First-principles data

CuMoF6 (P6_3/mmc, No. 194); r²SCAN; density of states within about 0.4 eV of the Fermi level 0.375 states/eV per atom; spin polarisation near the Fermi level 96.58 %; largest spin moment on one atom 0.882 μB
TaW3Si8 (C2/m, No. 12), +3.6% shear deformation between [001] and [010]; r²SCAN; density of states within about 0.4 eV of the Fermi level 0.197 states/eV per atom; energy relative to the unstrained cell 10.74 meV/atom; shear stress 6.944 GPa
Mn2AuCuN (P4/mmm, No. 123); WC; density of states within about 0.4 eV of the Fermi level 0.575 states/eV per atom; largest spin moment on one atom 2.936 μB; magnetocrystalline anisotropy (positive for an easy axis) -0.024 meV/atom; magnetocrystalline anisotropy per volume (positive for an easy axis) -0.323 MJ/m³; orbital moment of the most magnetic element 0.001 μB
Mn2Pd5Si (Pbam, No. 55), in the Mn2Ni5Si lattice; r²SCAN; density of states within about 0.4 eV of the Fermi level 0.319 states/eV per atom; spin polarisation near the Fermi level -8.70 %; largest spin moment on one atom 3.930 μB
Pd3InSn2 (P6_3/mmc, No. 194); r²SCAN; density of states within about 0.4 eV of the Fermi level 0.488 states/eV per atom
Ta6VFe (Fmmm, No. 69); optPBE-vdW; density of states within about 0.4 eV of the Fermi level 1.056 states/eV per atom
C14 Laves phase TaCo2, (10-10) biaxial strain, ε = +1.2%; r²SCAN; density of states within about 0.4 eV of the Fermi level 1.359 states/eV per atom; energy relative to the unstrained cell 5.086 meV/atom; mean in-plane stress, positive in tension 5.608 GPa
MoC (P6_3/mmc, No. 194), in the MoN lattice; LDA; density of states within about 0.4 eV of the Fermi level 0.337 states/eV per atom
La4CuO7 (C2/m); MGGAC; density of states within about 0.4 eV of the Fermi level 0.063 states/eV per atom
Bi4S3 (R-3m, No. 166), in the Sb4S3 lattice; LDA; density of states within about 0.4 eV of the Fermi level 0.200 states/eV per atom
La3MnSb5 (P6_3/mcm, No. 193), in the La3TiSb5 lattice; r²SCAN (remark: doubtful); density of states within about 0.4 eV of the Fermi level 0.441 states/eV per atom
Zr2Si (Pnma); WC; density of states within about 0.4 eV of the Fermi level 0.998 states/eV per atom
Ba3Sr3Ir3Al2Ga (Cm, No. 8), under uniaxial strain of +1.6% in the [010] direction, other dimensions fixed; LDA; density of states within about 0.4 eV of the Fermi level 0.841 states/eV per atom
Rh6CoNiAl8 (I4/mmm, No. 139), under biaxial strain of +3% in the (001) plane, other dimensions fixed; r2SCAN+rVV10; density of states within about 0.4 eV of the Fermi level 0.380 states/eV per atom; energy relative to the unstrained cell 32.36 meV/atom; mean in-plane stress, positive in tension 12.63 GPa
Ir6CdAl5 (Cmmm, No. 65); HSE06; density of states within about 0.4 eV of the Fermi level 0.100 states/eV per atom
HfZr6In (Amm2, No. 38), under uniaxial strain of +1.6% in the [001] direction, other dimensions fixed; r²SCAN; density of states within about 0.4 eV of the Fermi level 1.172 states/eV per atom; energy relative to the unstrained cell 3.006 meV/atom; uniaxial stress, positive in tension 2.525 GPa
MoMnAs (P-43m, No. 215), ε_[110] = +1.5%, uniaxial; LDA; density of states within about 0.4 eV of the Fermi level 0.493 states/eV per atom
CoPd2 (C2/m), spins alternating (010) planes; AM05; density of states within about 0.4 eV of the Fermi level 1.480 states/eV per atom; largest spin moment on one atom 2.022 μB
Mo2WPt6Cu3 (Cmmm, No. 65), under biaxial strain of +2% in the (001) plane, other dimensions fixed; GGA-PBEsol; density of states within about 0.4 eV of the Fermi level 0.568 states/eV per atom; energy relative to the unstrained cell 18.99 meV/atom; mean in-plane stress, positive in tension 10.07 GPa
Sc6As4TeS (C2/m, No. 12); HSE06; density of states within about 0.4 eV of the Fermi level 0.282 states/eV per atom
Pu4LuCo3 (I4/mcm, No. 140); BEEF-vdW (remark: doubtful); density of states within about 0.4 eV of the Fermi level 2.618 states/eV per atom; spin polarisation near the Fermi level 78.50 %; largest spin moment on one atom 5.443 μB
BaRuCoO6 (P-31m, No. 162); GGA-PBEsol; density of states within about 0.4 eV of the Fermi level 0.575 states/eV per atom; spin polarisation near the Fermi level -23.77 %; largest spin moment on one atom 1.122 μB
CuNbMo14 (Cmmm, No. 65), under 8 GPa; r²SCAN; density of states within about 0.4 eV of the Fermi level 0.616 states/eV per atom
Pt4Au2Se3S3 (P3m1, No. 156); GGA-PBEsol; density of states within about 0.4 eV of the Fermi level 0.318 states/eV per atom
TiW2Mo4Al (R3m), R3m order with 50% unlike pairs; r²SCAN; density of states within about 0.4 eV of the Fermi level 0.837 states/eV per atom; energy relative to the R-3m order with 100% unlike pairs 15.34 meV/atom
Mo4Co2NiAg (Pmm2), on the lattice of Mo4Co2CuNi; GGA-PBEsol; density of states within about 0.4 eV of the Fermi level 0.813 states/eV per atom
NiAsO2 (P1, No. 1), ferromagnetic; AM05; density of states within about 0.4 eV of the Fermi level 0.442 states/eV per atom; spin polarisation near the Fermi level -36.34 %; largest spin moment on one atom 1.172 μB
Cd6Se5Te (P-3m1, No. 164); HSE06; density of states within about 0.4 eV of the Fermi level 0.086 states/eV per atom
Pu3Al (P4mm, No. 99), (001) biaxial strain, ε = +3.6%; HSE06; density of states within about 0.4 eV of the Fermi level 0.583 states/eV per atom; largest spin moment on one atom 4.333 μB
C18H8N4Te2 (C2/m, No. 12); rVV10; density of states within about 0.4 eV of the Fermi level 0.152 states/eV per atom
V4Co4Zn3Cu (I4mm, No. 107), in the V4Ru4Zn3Cu lattice; GGA-PBEsol; density of states within about 0.4 eV of the Fermi level 0.726 states/eV per atom; spin polarisation near the Fermi level -1.25 %; largest spin moment on one atom 0.334 μB
Mg5CrNi2O8 (P4/mmm, No. 123); OFR2; density of states within about 0.4 eV of the Fermi level 0.162 states/eV per atom; spin polarisation near the Fermi level -51.63 %; largest spin moment on one atom 3.340 μB